DFT results

monoclinic Ga2O3, Ti(Ga)-Ca(Ga) complex, charge +1, spin 1/2, on the Ga site with 6 O at a mean 2.00 Å and the Ga site with 6 O at a mean 2.00 Å, about C1 symmetry, nucleus: Ga with 4 O at 1.80 to 1.91 Å, 1.91 Å from the atom with the most spin by PBEsol on HSE06 geometries (remark: the isotropic part lacks core polarization) → Fermi contact term for ⁶⁹Ga -55.2 MHz, b(⁶⁹Ga) (axial hf term, A∥ = a + 2b) 1.60 MHz
rutile (TiO2), Ga(Ti)-Al(Ti) complex, charge -1, spin 1/2, about C1 symmetry, nucleus: Ga with 6 O at 1.94 to 2.06 Å, part of the defect, 2.06 Å from the atom with the most spin by PBEsol on HSE06 geometries (remark: this charge is never the stable one; the isotropic part lacks core polarization) → Fermi contact term for ⁶⁹Ga -57.1 MHz, b(⁶⁹Ga) (axial hf term, A∥ = a + 2b) -0.63 MHz
InGaZnO4 (P2/m), Rh(Ga), Ga and Zn ordered in rows, charge 0, spin 1, about Cs symmetry, nucleus: Ga with 5 O at 1.87 to 2.19 Å, 3.35 Å from the atom with the most spin, mean of 2 alike by PBEsol on HSE06 geometries (remark: the isotropic part lacks core polarization) → Fermi contact term for ⁶⁹Ga 31.0 MHz, b(⁶⁹Ga) (axial hf term, A∥ = a + 2b) 2.02 MHz
wurtzite GaN (P63mc), Be on Ga's site next to a vacancy of N, charge +1, spin 1/2, about C3v symmetry, nucleus: Ga with 4 N at 1.94 to 1.95 Å, 3.22 Å from the atom with the most spin by HSE06 (remark: this charge is never the stable one; rough, as it's sensitive to the k-mesh; the isotropic part lacks core polarization) → Fermi contact term for ⁶⁹Ga 24.6 MHz, b(⁶⁹Ga) (axial hf term, A∥ = a + 2b) 0.85 MHz
rock-salt MgO, Ga(Mg), charge 0, spin 1/2, about Oh symmetry, nucleus: Ga with 6 O at 2.16 to 2.19 Å, part of the defect and with the most spin by r2SCAN on HSE06 geometries (remark: this charge is never the stable one; the isotropic part lacks core polarization; in a test radical the isotropic part was over 25% off the all-electron value) → Fermi contact term for ⁶⁹Ga 8013 MHz, b(⁶⁹Ga) (axial hf term, A∥ = a + 2b) 0.00 MHz
cubic InP (F-43m), Ga(P), charge 0, spin 1, about C3v symmetry, nucleus: Ga with 4 In at 2.54 to 2.69 Å, part of the defect and with the most spin by HSE06 (remark: the ground state is unsure; the isotropic part lacks core polarization) → Fermi contact term for ⁶⁹Ga -90.2 MHz, b(⁶⁹Ga) (axial hf term, A∥ = a + 2b) -44.5 MHz
zinc-blende GaAs (F-43m), interstitial Ta, charge +1, spin 1, about C3v symmetry, nucleus: Ga with 4 As at 2.38 to 2.55 Å and 1 Ta at 2.69 Å, 2.69 Å from the atom with the most spin, mean of 3 alike by PBEsol on HSE06 geometries (remark: the isotropic part lacks core polarization) → Fermi contact term for ⁶⁹Ga 2.43 MHz, b(⁶⁹Ga) (axial hf term, A∥ = a + 2b) 3.32 MHz
zinc-blende GaP (F-43m), Cd on Ga's site next to O on P's site, charge -1, spin 1/2, about C3v symmetry, nucleus: Ga with 1 O at 2.05 Å and 3 P at 2.38 to 2.40 Å, with the most spin, mean of 3 alike by r2SCAN on HSE06 geometries (remark: this charge is never the stable one; probably depends on the cell's size; the isotropic part lacks core polarization; in a test radical the isotropic part was over 25% off the all-electron value) → Fermi contact term for ⁶⁹Ga 663 MHz, b(⁶⁹Ga) (axial hf term, A∥ = a + 2b) 16.6 MHz
sapphire (Al2O3), Mg(Al)-Ga(Al) complex, charge 0, spin 1/2, about C1 symmetry, nucleus: Ga with 5 O at 1.84 to 2.08 Å, part of the defect, 2.33 Å from the atom with the most spin by DD-PBE0 on HSE06 geometries (remark: the isotropic part lacks core polarization) → Fermi contact term for ⁶⁹Ga -68.1 MHz, b(⁶⁹Ga) (axial hf term, A∥ = a + 2b) 2.14 MHz